Calculated properties

[transition-state theory on RPBE with r2SCAN+rVV10's prefactor] single Ir atom adsorbed at a close-packed step of Pt(100) (remark: the same calculation in r2SCAN+rVV10 missed its lab check on barriers; the adatom is metastable, as it's lower once it enters or rearranges the surface; functionals disagree on its spin): rate per path of descending the step by a hop (25 °C) = 1.4e-09 s⁻¹, rate per path of descending the step by a hop (100 °C) = 2.5e-05 s⁻¹, rate per path of descending the step by a hop (250 °C) = 1.9 s⁻¹, rate per path of descending the step by a hop (400 °C) = 940 s⁻¹
[transition-state theory on r2SCAN+rVV10 with PBEsol's prefactor] lone Hf adatom on stepped Rh(111) at the B step (triangular microfacet) (remark: this method missed its lab check on barriers; the slab's magnetism may be an artefact): rate per path of descending the step by a hop (25 °C) = 1.7e-07 s⁻¹, rate per path of descending the step by a hop (100 °C) = 0.0011 s⁻¹, rate per path of descending the step by a hop (250 °C) = 26 s⁻¹, rate per path of descending the step by a hop (400 °C) = 6600 s⁻¹